- C3Lu4 (space group I-43d): r2SCAN meta-GGA density ρ 11.16 g cm⁻³, mean nearest-neighbor separation 2.352 Å, cell length a 7.594 Å, Lu-site bond length averaged over the 3 nearest neighbours 2.352 Å